Calculated properties

| Crystal | Case | Functional | Remark | Shortest bond length between an S atom of the adsorbate and an Ru atom of the surface [Å] |
|---|---|---|---|---|
| MeSH adsorbed on bare RuO2(110) | coverage 0.85 per nm², intact | vdW-DF2 | at best metastable, as a reacted form is lower in r2SCAN+rVV10 | 2.53 |
| thiophene adsorbed on Ru(0001), with a quarter layer of O in hcp hollows (2×2) | coverage 0.99 per nm², intact | rev-vdW-DF2 | partly dissociated, with a bond stretched by over 18%; a bond of the surface opens | 2.34 |